titanium tantalum nitride TiTaN<sub>2</sub> (I4<sub>1</sub>/amd, no. 141), V_Ti–F complex, F adjacent to 6 N, 2 Ta, 1 Ti (vacancy creation included, F<sub>2</sub>(g) reservoir, removed Ti to the pure element)
functional: PBEsol on rescaled r2SCAN geometries
remark: not checked against measurements; the real crystal is probably full of vacancies, unlike this ideal one
E<sub>sol</sub> (no ZPE): 2.21 eV
solution energy including r2SCAN zero-point energy: 2.25 eV

RuSi (Pm-3m), Cu on Si's site, rich limits set by the pure elements or spontaneous vacancies, ignoring other compounds
functional: PBEsol on r2SCAN geometries
remark: not checked against measurements; may not be converged with the cell's size
heat of solution of bulk copper at the Ru-rich limit: 0.04 eV
heat of solution of bulk copper at the Si-rich limit: 0.96 eV

Ti (P6<sub>3</sub>/mmc, no. 194), substitutional rhodium atom
functional: PBEsol on r2SCAN geometries
remark: not checked against measurements
E<sub>sol</sub>(Rh) vs. bulk Rh: -0.90 eV

VN (P-6m2), F trapped at a vacancy of V, F next to 2 V and 4 N, including the vacancy's formation, F taken from HF with release of H2, removed V referred to the pure element
functional: PBEsol on rescaled r2SCAN geometries
remark: not checked against measurements
E<sub>sol</sub> (no ZPE): 7.36 eV
solution energy including r2SCAN zero-point energy: 7.35 eV

MoP (P-6m2), Ag on Mo's site, rich limits set by the pure elements or spontaneous vacancies, ignoring other compounds
functional: optB86b-vdW on r2SCAN geometries
remark: not checked against measurements
heat of solution of bulk silver at the Mo-rich limit: 3.21 eV
heat of solution of bulk silver at the P-rich limit: 1.84 eV

Ti5Si3 (P63/mcm), interstitial F, most stable site, F next to 6 Ti, F taken from HF with release of H2
functional: r2SCAN
remark: not checked against measurements
E<sub>sol</sub> (no ZPE): -1.43 eV
solution energy E<sub>sol</sub> including zero-point energy: -1.50 eV

titanium boride TiB<sub>2</sub> (P6/mmm, no. 191), cadmium-on-titanium substitution
functional: optB86b-vdW on r2SCAN geometries
remark: not checked against measurements; may not be converged with the cell's size
dissolution energy of Cd with elemental bulk Cd and Ti as reference states: 6.78 eV

tungsten carbide W<sub>2</sub>C (P-31m, no. 162), beryllium-on-tungsten substitution
functional: optB86b-vdW on r2SCAN geometries
remark: not checked against measurements
dissolution energy of Be with elemental bulk Be and W as reference states: 0.79 eV

added Ru atom in a-As<sub>2</sub>Se<sub>3</sub>, charge q = +4, E<sub>F</sub> − E<sub>VBM</sub> = E<sub>g</sub>/2, mean of the per-cell minimum-energy sites
functional: DD-PBE0 on r2SCAN geometries
remark: not checked against measurements; a learned potential made the glass; the guest binds to a flaw of the glass in some cells
E<sub>sol</sub> vs. isolated Ru atom: -3.62 eV

NiSi2 (Fm-3m), Os on Si's site, rich limits set by the pure elements or spontaneous vacancies, ignoring other compounds
functional: RPBE on r2SCAN geometries
remark: not checked against measurements
heat of solution of bulk osmium at the Ni-rich limit: 0.33 eV
heat of solution of bulk osmium at the Si-rich limit: 0.80 eV

zirconium nitride ZrN (Fm-3m, no. 225), interstitial cadmium
functional: RPBE on r2SCAN geometries
remark: not checked against measurements; it pushes an atom of N off its site
E<sub>sol</sub>(Cd) vs. bulk Cd: 11.23 eV

molybdenum carbide Mo<sub>2</sub>C (Pbcn, no. 60), silver-on-molybdenum substitution, chemical-potential range limited by precipitation of the pure elements or by vacancies forming spontaneously, without other compounds as competing phases
functional: r2SCAN
remark: not checked against measurements
heat of solution of bulk silver at the Mo-rich limit: 2.80 eV
heat of solution of bulk silver at the C-rich limit: 2.55 eV

tungsten silicide WSi<sub>2</sub> (I4/mmm, no. 139), interstitial cadmium
functional: optB86b-vdW on r2SCAN geometries
remark: not checked against measurements; may not be converged with the cell's size; a lower, disordered structure isn't counted; it pushes an atom of Si off its site
E<sub>sol</sub>(Cd) vs. bulk Cd: 7.81 eV

added Ga atom in a-La<sub>2</sub>Si<sub>2</sub>O<sub>7</sub>, charge q = +2, E<sub>F</sub> − E<sub>VBM</sub> = E<sub>g</sub>/2, mean of the per-cell minimum-energy sites
functional: DD-PBE0 on r2SCAN geometries
remark: not checked against measurements; a learned potential made the glass
E<sub>sol</sub> vs. isolated Ga atom: -2.49 eV

W (Pm-3n, no. 223), interstitial palladium
functional: PBEsol on r2SCAN geometries
remark: not checked against measurements
E<sub>sol</sub>(Pd) vs. bulk Pd: 7.29 eV

Os (P63/mmc), interstitial C, most stable site, C next to 6 Os, C taken from CH4 with release of H2
functional: PBEsol on rescaled r2SCAN geometries
remark: the same calculation in r2SCAN missed its lab check on heats of solution
E<sub>sol</sub> (no ZPE): 4.36 eV
solution energy including r2SCAN zero-point energy: 3.83 eV

intermetallic Ni<sub>3</sub>Al (Pm-3m, no. 221), V_Al–I complex, I coordination: 12 Ni, incl. E<sub>f</sub>(V_Al) vs. elemental Al, I source: HI, H<sub>2</sub> released
functional: r2SCAN
remark: not checked against measurements; run without spin, though r2SCAN would give the crystal moments
E<sub>sol</sub> (no ZPE): 3.94 eV
solution energy E<sub>sol</sub> including zero-point energy: 3.96 eV

added P atom in a-Ti<sub>35</sub>Al<sub>15</sub>N<sub>50</sub>, relaxed from the largest voids, site-averaged
functional: r2SCAN
remark: not checked against measurements; a learned potential made the glass
E<sub>sol</sub> vs. bulk P: -0.06 eV

added Mg atom in a-SiCN:H (H content 21 at.%), charge q = +2, E<sub>F</sub> − E<sub>VBM</sub> = E<sub>g</sub>/2, mean of the per-cell minimum-energy sites
functional: DD-PBE0 on r2SCAN geometries
remark: not checked against measurements; the glass is a bond-switching model; the guest binds to a flaw of the glass in some cells
E<sub>sol</sub> vs. isolated Mg atom: -2.01 eV

zirconium boride ZrB<sub>2</sub> (P6/mmm, no. 191), iron-on-zirconium substitution
functional: optB86b-vdW on r2SCAN geometries
remark: not checked against measurements; may not be converged with the cell's size
dissolution energy of Fe with elemental bulk Fe and Zr as reference states: 4.08 eV

vanadium carbide VC (Fm-3m, no. 225), interstitial oxygen, most stable configuration, O on the site of a displaced C atom, 6 V and 1 C neighboring O, host C left off lattice positions, O from H<sub>2</sub>O with H<sub>2</sub> evolution
functional: PBEsol on rescaled r2SCAN geometries
remark: not checked against measurements; run without spin, though r2SCAN would give the crystal moments
E<sub>sol</sub> (no ZPE): 2.86 eV
solution energy including r2SCAN zero-point energy: 2.63 eV

Ni3Si (Pm-3m), V on Ni's site, rich limits set by the pure elements or spontaneous vacancies, ignoring other compounds
functional: RPBE on r2SCAN geometries
remark: not checked against measurements
heat of solution of bulk vanadium at the Ni-rich limit: 0.51 eV
heat of solution of bulk vanadium at the Si-rich limit: -0.05 eV

added Ir atom in a-Sc<sub>2</sub>O<sub>3</sub>, charge q = +2, E<sub>F</sub> − E<sub>VBM</sub> = E<sub>g</sub>/2, mean of the per-cell minimum-energy sites
functional: HSE06 on r2SCAN geometries
remark: not checked against measurements; a learned potential made the glass
E<sub>sol</sub> vs. isolated Ir atom: -3.71 eV

intermetallic Mo<sub>3</sub>Al (Pm-3n, no. 223), manganese-on-aluminum substitution, chemical-potential range limited by precipitation of the pure elements or by vacancies forming spontaneously, without other compounds as competing phases
functional: optB86b-vdW on r2SCAN geometries
remark: not checked against measurements
heat of solution of bulk manganese at the Mo-rich limit: 0.46 eV
heat of solution of bulk manganese at the Al-rich limit: 1.37 eV

tantalum nitride Ta<sub>4</sub>N<sub>5</sub> (I4/m, no. 87), V_Ta–F complex, F coordinated by 2 Ta and 3 N, vacancy formation energy included, F from HF releasing H<sub>2</sub>, removed Ta referenced to elemental Ta
functional: PBEsol on rescaled r2SCAN geometries
remark: not checked against measurements
E<sub>sol</sub> (no ZPE): 5.26 eV
solution energy including r2SCAN zero-point energy: 5.22 eV

HfB2 (P6/mmm), Co on Hf's site
functional: RPBE on r2SCAN geometries
remark: not checked against measurements; may not be converged with the cell's size
dissolution energy of Co with elemental bulk Co and Hf as reference states: 4.24 eV

Nb2N (P-31m), interstitial Sn
functional: r2SCAN
remark: not checked against measurements; a lower, disordered structure isn't counted; it pushes an atom of N off its site
E<sub>sol</sub>(Sn) vs. bulk Sn: 8.23 eV

Ti3SiC2 (P63/mmc), Mn on C's site
functional: PBEsol on r2SCAN geometries
remark: not checked against measurements
defect formation energy of dissolved Mn, carbon chemical potential from diamond, Mn from its bulk: 5.10 eV

amorphous-phase Y<sub>2</sub>O<sub>3</sub>, one H2 molecule, at the minimum-energy site of one simulation cell, centre 2.44 Å from the closest atom of the guest-free glass, closest contact H···O = 2.27 Å
functional: r2SCAN on r2SCAN+rVV10 geometries
remark: not checked against measurements; a learned potential made the glass; for the intact gas, which may also react with the glass
energy of solution from the gas phase (negative if energetically favourable): 0.12 eV

silicon-rich hydrogenated amorphous silicon nitride (SiN:H) with 13% H (modelled as Si52N56H16), one H2 molecule, at one cell's lowest site, centred 2.24 Å from the nearest atom of the undisturbed glass, closest contact H to H 2.16 Å
functional: PBE0-D3(BJ) on r2SCAN+rVV10 geometries
remark: not checked against measurements; the glass is a bond-switching model
energy of solution from the gas phase (negative if energetically favourable): -0.16 eV

Re (P6<sub>3</sub>/mmc, no. 194), F at a vacancy trap site, relative to the vacancy-free host, F adjacent to 3 Re, HF as F source and H<sub>2</sub> as by-product
functional: PBEsol on rescaled r2SCAN geometries
remark: not checked against measurements
E<sub>sol</sub> (no ZPE): 4.74 eV
solution energy including r2SCAN zero-point energy: 4.68 eV

amorphous SiOₓ with x = 1.75 (modelled as Si40O70), one NH3 molecule, at one cell's lowest site, centred 2.44 Å from the nearest atom of the undisturbed glass, closest contact N to Si 2.13 Å
functional: r2SCAN on r2SCAN+rVV10 geometries
remark: not checked against measurements; the glass is a bond-switching model
energy of solution from the gas phase (negative if energetically favourable): -0.50 eV